DFT results

Calculations on a C atom (in C2H5OSi; bonded to 2 H, O and C) of the adsorbed product of the step O-H* + (O)2Si(OEt)2* → (O)3Si(OEt)* + EtOH (earlier: Si(OEt)4 binds at O-H and loses OEt as EtOH, then the grafted group loses OEt as EtOH to another O-H) on amorphous SiO2 with 4.1 OH per nm² (coverage 0.69 per nm²) with r2SCAN on r2SCAN+rVV10 geometries (remark: one small patch, and a learned potential made the glass; the surface is metastable, as it has a lower form; the product may have lower forms) yield a net Bader charge of the carbon atom in the ground state of 0.58 e, a net Bader charge of the core-ionized carbon atom, core-hole charge included of -0.55 e and a number of electrons gained by the adsorbate on core-hole formation from Bader analysis, which overestimates the charge transfer of 0.10.